Simulation summary

PET-OMat-S (machine-learned potential) gives the (100) surface plane of YScInN3 (C2/m, No. 12) (film thickness 4.9 Å) a γ_surf of 2.38 J/m2.
PBE+D3(BJ) gives a free-standing 2D crystal of 3R-MoSSe (R3m, No. 160) (1-layer-thick film) a cleavage energy of 0.57 J/m2.
optB88-vdW gives the (100) surface plane of Ti3NbN4 (I4/mmm, No. 139) (film thickness 8.6 Å) an electron work function of 3.19 eV.
DFT-PBE predicts that ScInO3 (R3c, No. 161) has a calculated electronic band gap of 2.69 eV.
DFT-PBE predicts that Ba3Mn2O8 (R-3m) has a maximum site-projected spin moment of 1.609 μB.
DFT-PBEsol gives N substituting for O (next to 1 Ti) in HfTiO4 (P21/m) (1 in 32) an a-axis length of 5.611 Å, a b lattice parameter of 3.356 Å, a lattice parameter c of 7.185 Å, a mean dopant–nearest-neighbour distance of 1.913 Å and a relative change in volume per atom of 0.272 %.
DFT-HSE06 predicts that a sheet of MnZnCl4 has a net magnetization of 0.83 Bohr magnetons per atom.
DFT (LDA) predicts that ZrGeSb (P4/nmm, No. 129) has an electronic density of states near the Fermi level (within about 0.4 eV) of 0.352 states/eV per atom.
DFT-PBEsol gives a neutral S vacancy (site 3 of 4) in MgZn4S4Se (Cm, No. 8) (cell size N_atoms = 30) a mean radial displacement of the defect's first coordination shell (positive outward) of -0.231 Å and a displacement d_max of the most displaced host atom of 0.535 Å.
PBE+D4 gives the (010) surface plane of Ga3AlSb4 (Cm, No. 8) (film thickness 10.8 Å) a CBM depth below vacuum of 4.05 eV.
DFT-PBEsol predicts that Lu2Si4TaNbO16 (P-4m2, No. 115) has an atomic volume of 10.7 Å³ per atom.
DFT-PBEsol predicts that the (001) surface plane of wulfenite (lead molybdenum oxide) (I41/a, No. 88) (film thickness 9.0 Å) has a γ_surf of 0.31 J/m2.